Computed values

Compound & System & Theory & Bader net atomic charge (NAC) of La [e] & Total Bader charge of the ligands [e] & Displacement of the La atom toward the vacuum [Å] & Length of the shortest bond between La and a surface atom [Å] & CN of La to the surface (remaining bonds, excluding ligands) \\
\hline
LaF$_3$ (0001) & top La atom (originally bonded to 9 F) carrying 1 THF, 1.33 nm^2 surface supercell & r2SCAN+rVV10 & 2.39 & 0.05 & 0.08 & 2.41 & 9 \\